crystal  symmetry  case  theory  remark  result
LaCuAs₂  #166  lattice parameters set to LaIrAs₂ values  TM  -  density of states N(E) averaged over approximately EF ± 0.2 eV 0.774 states/eV per atom; average electron speed at the Fermi level 4.851 10⁵ m/s
Ag₂GaBSSe₃  #1  under biaxial strain of +2% in the (001) plane  DFT (PBEsol)  doubtful  static dielectric constant 12
Ta₅Hg  #123  -  HSE06 hybrid DFT  -  density of states N(E) averaged over approximately EF ± 0.2 eV 0.958 states/eV per atom
SrZn₂F₆  #162  -  r2SCAN meta-GGA  -  E_f -3.1 eV/atom
HfPtCuIn  #216  -  r2SCAN meta-GGA  -  compression modulus 164 GPa
La₃CaMg₂  #123  -  r2SCAN meta-GGA  -  density of states N(E) averaged over approximately EF ± 0.2 eV 0.813 states/eV per atom; isotropically averaged Drude plasma energy 2.172 eV; ħω_p,ab 2.606 eV; ρ0λ averaged over transport directions 36.33 10⁻¹⁶ Ω m²; resistivity–mean free path product in the basal plane 25.69 10⁻¹⁶ Ω m²; c-axis resistivity–mean free path product 211.4 10⁻¹⁶ Ω m²
CdPbTeO₆  #149  lattice parameters set to CdSnTeO₆ values  MACE-MPA-0 (machine-learned potential)  without LO-TO splitting  maximum zone-center phonon frequency (no LO-TO splitting) 653 1/cm
KYS2  P-3m1  on the lattice of KBiS2  r2SCAN meta-GGA  -  theoretical direct gap Eg,dir 3.577 eV
Cd4ZnTe5  R3m  -  HSE06 hybrid DFT  -  E_f -0.6 eV/atom
GaAl₂B₂As₅  #44  -  DFT (PBEsol)  -  lowest zone-centre optic mode frequency (negative when imaginary) 63.29 1/cm; direction-averaged lattice contribution to the thermal conductivity at 300 K 25.49 W m-1 K-1; average lattice thermal conductivity of the isotopically pure crystal at 300 K 26.20 W m-1 K-1
CaScLi₂Ga₂  #164  under biaxial strain of +3% in the (0001) plane  PET-OMat-S (machine-learned potential)  -  lowest zone-centre optic mode frequency (negative when imaginary) 73.52 1/cm
Nb₃V₂Cr  #65  under biaxial strain of +3.6% in the (001) plane, other dimensions fixed  DFT (PBEsol)  -  density of states N(E) averaged over approximately EF ± 0.2 eV 1.583 states/eV per atom; strain energy Es 47.90 meV per atom; direction-averaged in-plane stress σip (positive for tension) 12.96 GPa
Lu₂YBiO₆  #146  -  r2SCAN meta-GGA  -  electron band mass 1.18 mₑ
Ba₂Mg₂P₂O  #139  -  r2SCAN meta-GGA  -  harmonic average of the effective mass of holes over crystal directions 0.703 mₑ
NbMo₃Ru₄  #187  -  OFR2  -  atomic volume 15 Å³ per atom
NbTi2SiC4  P3m1  -  MACE-MPA-0 (machine-learned potential)  -  atomic volume 13 Å³ per atom
WPtRh  #107  -  WC  -  atomic volume 15 Å³ per atom
Sn3Ge2SiN8  R3m  at 6 GPa  DFT (PBEsol)  -  lowest zone-centre optic mode frequency (negative when imaginary) 90.50 1/cm; direction-averaged lattice contribution to the thermal conductivity at 300 K 26.30 W m-1 K-1; κ_lat ⊥ c at 300 K 25.02 W m-1 K-1; κL along the c axis at 300 K 28.85 W m-1 K-1; average lattice thermal conductivity of the isotopically pure crystal at 300 K 27.50 W m-1 K-1
ZrTeS₄  #12  -  PET-OMAD-S+D3(BJ) (machine-learned potential)  -  E_f -0.9 eV/atom
Ca₂MoCuN₂  #47  -  MS1  doubtful: it includes the strain energy of another functional's geometry  E_f -0.2 eV/atom
Au₂GaBS₄  #82  -  r2SCAN meta-GGA  -  lowest zone-centre optic mode frequency (negative when imaginary) -31.09 1/cm
Cd₃Mg₂STe₄  #160  -  r2SCAN meta-GGA  -  theoretical direct gap Eg,dir 0.923 eV
Sc₂O₂S  #164  -  PET-OMAD-S (machine-learned potential)  without LO-TO splitting  maximum zone-center phonon frequency (no LO-TO splitting) 497 1/cm
CaFeS₂O₈  #12  -  LAK  -  highest spin moment of any atom 3.699 Bohr magnetons
Na₈SeS₃  #221  -  r2SCAN meta-GGA  -  atomic volume 24 Å³ per atom
LaNi₂P₂  #139  lattice parameters set to ZrNi₂P₂ values  r2SCAN meta-GGA  -  lowest zone-centre optic mode frequency (negative when imaginary) 179.7 1/cm
CsCaCuSe2  Cmme  -  r2SCAN meta-GGA  doubtful  harmonic average of the effective mass of holes over crystal directions 1.995 mₑ
MgZnHg₂S₄  #121  lattice parameters set to MgCdHg₂S₄ values  HSE06 hybrid DFT  -  lowest zone-centre optic mode frequency (negative when imaginary) 35.91 1/cm
Rb₂ZrF₄Cl₂  #12  lattice parameters set to Rb₂TiF₄Cl₂ values  HSE06 hybrid DFT  -  theoretical direct gap Eg,dir 6.761 eV
Rh₅Pb₃  #65  -  optB88-vdW  -  theoretical energy band gap 0.0 eV
CdSn  Pm-3m  -  LDA+SOC  -  density of states N(E) averaged over approximately EF ± 0.2 eV 0.491 states/eV per atom
PtCu3  Pm-3m  +2% uniaxial strain along [110]  HSE06 hybrid DFT  -  density of states N(E) averaged over approximately EF ± 0.2 eV 0.283 states/eV per atom; average electron speed at the Fermi level 8.414 10⁵ m/s; strain energy Es 2.164 meV per atom; stress along the uniaxial loading direction (positive for tension) 2.467 GPa